{"formula": "gaseous [AgI]2", "xc": "PBE0-D3(BJ)", "shortest Ag-I bond length (center to ligand) [angstrom]": 2.737, "maximum Ag-I distance between the central atom and its ligands [angstrom]": 2.741, "intrinsic atomic orbital charge on the central Ag [e]": 0.51, "net Bader charge on the Ag center [e]": 0.38, "d(M···M), M = central atom [angstrom]": 2.777}